Compound  Case  Functional  Remark  ¹⁷O quadrupole coupling constant (C_Q) [MHz]
low-density a-InGaZnO₄ (ρ = 4.75 g/cm³)  O atom (bonded to 2 Ga and 1 Zn; 2.84 Å from the defect) at an O vacancy holding one H (charge -1; as H on metal; the missing O was bonded to 2 In and 1 Ga; nearest metals Ga at 1.9 Å, In at 2.0 Å, In at 3.1 Å, Zn at 3.1 Å and In at 3.8 Å)  LAK on r2SCAN geometries  such values missed their lab check; a learned potential made the glass; it may ionize in a larger cell; metals trap two of the electrons, and in HSE06 such forms are almost never as stable as charge +1  4.69